First-principles data

| Formula | Case | Functional | Remark | Common logarithm of the net per-site reaction rate in s⁻¹ at 150 °C, competition from other reactions ignored | Common logarithm of the net per-site reaction rate in s⁻¹ at 250 °C, competition from other reactions ignored | Common logarithm of the net per-site reaction rate in s⁻¹ at 350 °C, competition from other reactions ignored | Common logarithm of the net per-site reaction rate in s⁻¹ at 450 °C, competition from other reactions ignored |
|---|---|---|---|---|---|---|---|
| amorphous SiO2 with 4.1 OH per nm² | reaction O-H* + HfCpCl3 → O-HfCl3* + CpH (HfCpCl3 = trichloro(cyclopentadienyl)hafnium), 1.45 nm² cell, gas at 10 Pa | transition-state theory on rev-vdW-DF2//r²SCAN+rVV10 | this method missed its lab check on sticking probabilities; includes a surface proton's move; one patch of a glass that a learned potential made; the adsorbed and transition states count from slightly different forms of the surface; the reference surface relaxed to a lower form; the slab has a lower form; with estimated vibrations | -4.6 | -4.2 | -3.9 | -3.7 |